Formula; System; Theory; Remark; Result
Mn_6/GaAs(110) (clean surface); minimum-energy surface-parallel geometry; r2SCAN+rVV10; "its magnetic state differs between methods; the flat form isn't level"; "d_min(Mn-Mn) in the cluster 2.67 Å; shortest adsorbate–As(surface) distance 2.50 Å; Bader net charge on the supported cluster (positive = electron-deficient) 2.91 e; net spin magnetisation of the cluster by Hirshfeld partitioning 25.5 Bohr magnetons; adhesion energy relative to the free cluster frozen in its supported geometry (positive = bound) 9.91 eV"
a 5-atom Mn cluster on Cu(100); lowest flat-lying form; r2SCAN+rVV10; -; "d_min(Mn-Mn) in the cluster 2.65 Å; shortest adsorbate–Cu(surface) distance 2.46 Å; Bader net charge on the supported cluster (positive = electron-deficient) 1.88 e; net spin magnetisation of the cluster by Hirshfeld partitioning 4.8 Bohr magnetons; adhesion energy relative to the free cluster frozen in its supported geometry (positive = bound) 11.47 eV"
a 2-atom Mn cluster on β-Si3N4(10-10) with 4.5 NH2 and 4.5 NH per nm²; lowest heaped or upright form; r2SCAN+rVV10; may include a change of the surface itself; "d_min(Mn-Mn) in the cluster 2.63 Å; shortest adsorbate–N(surface) distance 2.27 Å; Bader net charge on the supported cluster (positive = electron-deficient) 0.11 e; net spin magnetisation of the cluster by Hirshfeld partitioning 9.8 Bohr magnetons; adhesion energy relative to the free cluster frozen in its supported geometry (positive = bound) 1.27 eV"